Computed values

DFT (PBEsol) gives Ti$_4$CdAu in Pmmn, #59 (2 + 2 superlattice) (remark: doubtful: it relaxed to a cell whose proportions differ from the given one's by over 8%) an electronic density of states near the Fermi level (within about 0.4 eV) of 0.940 states/eV per atom, a shear modulus (VRH average) of 41.83 GPa, an E$_{Hill}$ of 113.0 GPa, a VRH Poisson's ratio of 0.350, a polycrystalline longitudinal sound velocity of 4.722 km s⁻¹ and a polycrystalline transverse sound velocity of 2.265 km s⁻¹.
DFT (PBEsol) gives LaPdAl2 in Cmcm an electronic density of states near the Fermi level (within about 0.4 eV) of 0.786 states/eV per atom.